Compound  Theory  Remark  Result
Hf adatom on a free-standing 1H-MoSe2 monolayer with two neighbouring V_Se2 column vacancies, top and bottom Se missing in each  RPBE on r²SCAN+rVV10 geometries  not checked against measurements; leaving the opening costs more  energy barrier for passing through the monolayer from the landing site 1.04 eV
single Pb atom on freestanding h-BN monolayer with a 21.8° tilt grain boundary of pentagon-heptagon (5-7) pairs containing N-N bonds  rev-vdW-DF2 on r²SCAN+rVV10 geometries  not checked against measurements  permeation barrier through the sheet from the upper side, relative to the adsorption site where the atom lands 5.15 eV; activation energy for passing through the sheet from below, starting from the landing site 5.16 eV